First-principles data

SiO2/Si(001) interface (model 3), Si dangling bond (backed by three Si, a model of the Pb1 centre) near the interface, 1.0 Å into the Si from interface 1, total charge 0, reaction: Si-H → H in one of that atom's back bonds by r2SCAN + transition-state theory with a kT/h prefactor (remark: one path at one site in one model; the same calculation in HSE06 missed its lab check) → order of magnitude, log10(k/s⁻¹), of the forward rate with zero-point vibrational energy correction at 125 °C -11.0, order of magnitude, log10(k/s⁻¹), of the forward rate with zero-point vibrational energy correction at 400 °C -1.0
O vacancy near the interface of SiO2 on Si0.75Ge0.25(001) at the in-plane lattice constant of Si, 2.0 Å into the amorphous SiO2 from interface 1, total charge 0, reaction: Si-Si + HCl → Si-Cl + H-Si by RPBE + transition-state theory with a kT/h prefactor (remark: one path at one site in one model; may include a change elsewhere in the stack; not checked against measurements) → order of magnitude, log10(k/s⁻¹), of the forward rate with zero-point vibrational energy correction at 125 °C 1.1, order of magnitude, log10(k/s⁻¹), of the forward rate with zero-point vibrational energy correction at 400 °C 6.1, common logarithm of the zero-point-corrected back-reaction rate in s⁻¹ at 125 °C -9.6, common logarithm of the zero-point-corrected back-reaction rate in s⁻¹ at 400 °C -0.2
normal Si-O bond close to the Si(001)/Si4O5N2 interface, 1.4 Å into the amorphous Si4O5N2 from interface 1, total charge 0, reaction: among the atoms of Si-O + H2, a step that breaks H-H and forms Si-H and O-H by HSE06 + transition-state theory with a kT/h prefactor (remark: one path at one site in one model; a more direct path may be much lower; not checked against measurements) → order of magnitude, log10(k/s⁻¹), of the forward rate with zero-point vibrational energy correction at 125 °C -23.1, order of magnitude, log10(k/s⁻¹), of the forward rate with zero-point vibrational energy correction at 400 °C -8.2
near-interface Si dangling bond with three Si back-bonds at HfO2/Si(001), 0.7 Å into the Si from interface 2, the lower (001) face of Si against HfO2, total charge 0, reaction: among the atoms of Si-H + HCl, a step that breaks Si-H, O-H and Hf-Cl and forms Si-Cl, Hf-Cl, Hf-H and H-H by RPBE + transition-state theory with a kT/h prefactor (remark: one path at one site in one model; a more direct path may be much lower; not checked against measurements) → order of magnitude, log10(k/s⁻¹), of the forward rate with zero-point vibrational energy correction at 125 °C -3.1, order of magnitude, log10(k/s⁻¹), of the forward rate with zero-point vibrational energy correction at 400 °C 3.7, common logarithm of the zero-point-corrected back-reaction rate in s⁻¹ at 125 °C -5.6, common logarithm of the zero-point-corrected back-reaction rate in s⁻¹ at 400 °C 2.2
a regular Si-O bond near the interface of SiO2 on the polar faces of 4H-SiC, 1.7 Å into the amorphous SiO2 from interface 1, the Si face, (0001), of 4H-SiC against SiO2, total charge 0, reaction: among the atoms of Si-O + HF, a step that breaks F-H and forms Si-F and O-H by r2SCAN+rVV10 + transition-state theory with a kT/h prefactor (remark: one path at one site in one model; a more direct path may be much lower; not checked against measurements) → order of magnitude, log10(k/s⁻¹), of the forward rate with zero-point vibrational energy correction at 125 °C 0.0, order of magnitude, log10(k/s⁻¹), of the forward rate with zero-point vibrational energy correction at 400 °C 5.5
normal Si–O bond near the interface of SiO2 on Si0.5Ge0.5(001) with its lattice strained to that of Si, 0.8 Å into the amorphous SiO2 from interface 1, total charge 0, reaction: Si-O + H2 → Si-H + H-O by RPBE + transition-state theory with a kT/h prefactor (remark: one path at one site in one model; not checked against measurements) → order of magnitude, log10(k/s⁻¹), of the forward rate with zero-point vibrational energy correction at 125 °C -27.0, order of magnitude, log10(k/s⁻¹), of the forward rate with zero-point vibrational energy correction at 400 °C -10.5, common logarithm of the zero-point-corrected back-reaction rate in s⁻¹ at 125 °C 6.2, common logarithm of the zero-point-corrected back-reaction rate in s⁻¹ at 400 °C 9.2
a Ga dangling bond (backed by three As) near the interface of Al2O3 on In0.5Ga0.5As(110), 1.2 Å into the In0.5Ga0.5As from interface 1, the upper (110) face of In0.5Ga0.5As against Al2O3, total charge 0, reaction: Ga-H → bare Ga + H in a nearby bond by RPBE + transition-state theory with a kT/h prefactor (remark: one path at one site in one model; the bonds that change differ from those named; an end point may not be fully relaxed; not checked against measurements) → order of magnitude, log10(k/s⁻¹), of the forward rate with zero-point vibrational energy correction at 125 °C -2.9, order of magnitude, log10(k/s⁻¹), of the forward rate with zero-point vibrational energy correction at 400 °C 3.8
V_O near an interface of the La-doped HfO2/SiO2/Si(001) stack, 1.0 Å into the amorphous HfO2 from interface 2, the first interface of SiO2 with HfO2, total charge 0, reaction: the O vacancy + H2 → 2 H on its cations by HSE06 + transition-state theory with a kT/h prefactor (remark: one path at one site in one model; not checked against measurements) → order of magnitude, log10(k/s⁻¹), of the forward rate with zero-point vibrational energy correction at 125 °C 7.7, order of magnitude, log10(k/s⁻¹), of the forward rate with zero-point vibrational energy correction at 400 °C 10.1, common logarithm of the zero-point-corrected back-reaction rate in s⁻¹ at 125 °C 0.5, common logarithm of the zero-point-corrected back-reaction rate in s⁻¹ at 400 °C 5.8
regular silicon–oxygen bond near the interface of SiO2 on the polar faces of Al0.25Ga0.75N, 1.6 Å into the amorphous SiO2 from interface 1, the metal face, (0001), of Al0.25Ga0.75N against SiO2, total charge 0, reaction: Si-O + H2O → Si-OH + H-O by r2SCAN + transition-state theory with a kT/h prefactor (remark: one path at one site in one model; may include a change elsewhere in the stack; not checked against measurements) → order of magnitude, log10(k/s⁻¹), of the forward rate with zero-point vibrational energy correction at 125 °C -10.5, order of magnitude, log10(k/s⁻¹), of the forward rate with zero-point vibrational energy correction at 400 °C -0.7, common logarithm of the zero-point-corrected back-reaction rate in s⁻¹ at 125 °C -25.9, common logarithm of the zero-point-corrected back-reaction rate in s⁻¹ at 400 °C -9.8